{"formula": "B2 S6 Sr3", "sg": "C2/c, #15", "case": "point defect Mn_{Sr}, frac. coords [0.16, 0.49, 0.59], Wyckoff symbol 8f", "xc": "r2SCAN with HSE06 band edges", "unpaired electrons (charge +1)": 4, "unpaired electrons (charge 0)": 5, "unpaired electrons (charge -1)": 4, "unpaired electrons (charge -2)": 3}
{"formula": "B2 Nb3", "sg": "P4/mbm, #127", "case": "(100) slab, terminated by Nb over B", "xc": "r2SCAN", "work function [eV]": 3.84, "experiment": "B2 Nb3 (P4/mbm): work function 3.37 eV (298 K)"}
{"formula": "cubic distrontium silicide", "case": "(331) slab, terminated by Sr over Si", "xc": "r2SCAN", "outer atoms move out from slab middle (Sr) [Å]": -0.04}
{"formula": "HZO", "sg": "P-1, #2", "case": "point defect Hf_{i}", "xc": "DD-RSH-CAM", "remark": "further charges may be stable", "zero phonon line (hole capture at charge +3) [eV]": 3.81, "relaxation energy (hole capture at charge +3) [eV]": 0.96, "emission peak if radiative (hole capture at charge +3) [eV]": 2.85, "emission width at 300 K (hole capture at charge +3) [eV]": 0.64}
{"formula": "rutile germania", "case": "V_{O}-As_{Ge} complex", "xc": "HSE06", "metastable transition level above valence band (0/-1) [eV]": 3.60, "metastable transition level below conduction band (0/-1) [eV]": 0.14}
{"formula": "(Hf0.75Zr0.25)2CuSb3", "sg": "P-4m2, #115", "case": "random alloy", "xc": "r2SCAN", "mixing energy [meV/atom]": -0.1, "interaction parameter [eV per shared site]": -0.002, "density [g/cm³]": 9.41, "volume above Vegard's law [%]": 0.0}
{"formula": "Cu3 O1 P1 Se3", "sg": "Cm, #8", "case": "point defect Br_{Se}, Wyckoff position 4b at (0.03, 0.26, 0.84), most favourable chemical potential limit for the defect", "xc": "r2SCAN with HSE06 band edges", "formation energy with Fermi level in mid gap [eV]": 1.01}
{"formula": "barium manganate(V)", "sg": "R-3m, #166", "case": "(0001) slab, terminated by Ba over 3 O, from the bulk band edges", "xc": "r2SCAN+U", "electron affinity [eV]": 1.48}
{"formula": "As1 Ru1 V1", "sg": "F-43m, #216", "case": "(111) slab, terminated by As over Ru", "xc": "r2SCAN", "work function [eV]": 5.04}
{"formula": "FeB-type YPt", "sg": "Pnma, #62", "case": "(100) slab, terminated by Y over Pt", "xc": "r2SCAN", "tensile surface stress averaged over directions [N/m]": 1.5}
{"formula": "pyrite-type zinc diselenide", "sg": "Pa-3, #205", "case": "(210) slab, terminated by a half layer of Zn over Se", "xc": "r2SCAN", "outer atoms move out from slab middle (Zn) [Å]": -0.97}
{"formula": "C2 F5 La1 N4 Sr3", "sg": "Cm, #8", "case": "vacancy-mediated F self-diffusion, ion charge: -1, path: the easiest that leads in all three directions", "xc": "r2SCAN on a learned potential's paths", "migration barrier in all three directions [eV]": 2.32}